DFT results

| compound | symmetry | theory | remark | ΔH_f [eV/atom] | experiment |
|---|---|---|---|---|---|
| triclinic C14H10N4Se4 | P-1 | rVV10 | - | 0.09 | - |
| rhombohedral Cd4ZnSTe4 | R3m | DFT (LDA) | - | -0.41 | - |
| trigonal HfZr2S6 | P-31m | r2SCAN+D3(BJ) | - | -1.88 | - |
| In4Ge4Te3S | Pm | r2SCAN+rVV10 | doubtful: it includes the strain energy of another functional's geometry | -0.30 | - |
| orthorhombic HfSi4C3Ge2 | Imm2 | PET-OMAD-S (machine-learned potential) | doubtful: it includes the strain energy of another functional's geometry | 0.08 | - |
| NiCu | C2 | DFT-PBEsol | - | 0.03 | - |
| triclinic C4H8N10O8 | P-1 | rVV10 | - | -0.14 | - |
| hexagonal YGaCO | P63mc | RPA@r2SCAN | - | -1.57 | - |
| hexagonal Nb3VO6 | P6322 | DFT-r2SCAN | - | -2.68 | - |
| trigonal Ca3Ga3Sn2VO14 | P321 | DFT-r2SCAN | - | -2.34 | - |
| cubic V6RuPd | Pm-3 | DFT (LDA) | doubtful: it includes the strain energy of another functional's geometry | -0.20 | - |
| hexagonal ZnSe (zinc monoselenide) | P63/mmc | rSCAN | doubtful: it includes the strain energy of another functional's geometry | -0.50 | ZnSe (zincblende, F-43m): formation enthalpy = -163.2 kJ/mol (300 K) |
| AuCu5Sn6 | P-3m1 | DFT (LDA) | - | -0.11 | - |
| tetragonal GdPtPO | P4/nmm | DFT-r2SCAN | - | -2.02 | - |
| monoclinic Hg2GaBi5 | Cm | BEEF-vdW | doubtful: it includes the strain energy of another functional's geometry | 0.18 | - |
| trigonal RuCoPt2Al6 | P3m1 | AM05 | - | -0.67 | - |